compound  functional  remark  log10 of the rate constant in cm³ molecule⁻¹ s⁻¹ (100 °C, singlet path, high-pressure limit)  log10 of the rate constant in cm³ molecule⁻¹ s⁻¹ (200 °C, singlet path, high-pressure limit)  log10 of the rate constant in cm³ molecule⁻¹ s⁻¹ (300 °C, singlet path, high-pressure limit)  log10 of the rate constant in cm³ molecule⁻¹ s⁻¹ (400 °C, singlet path, high-pressure limit)
gas-phase metathesis CpNi(C₃H₅) + BCl3 → CpNiCl + BCl2CH2CHCH2  transition-state theory with Eckart tunneling on PBE0-D3(BJ)//ωB97X-D3(BJ)  not checked against measurements; spin-contaminated; needs a change of spin, so may be far slower  -19.5  -18.6  -18.0  -17.5